Computed values

Calculations on the ligand transfer F* + AlH(CH3)2 → H* + AlF(CH3)2, which hands H to a top Al atom (originally bonded to 4 F and 2 O) on glassy AlOF (surface unit cell of 1.39 nm²) with r2SCAN+rVV10 (remark: one site of one small amorphous model; the saddle may be that of another motion; the starting site has a lower form) yield a Bader charge of the reacting F atom at the transition state of -0.92 e and a Bader charge of the reacting H atom at the transition state of -0.74 e.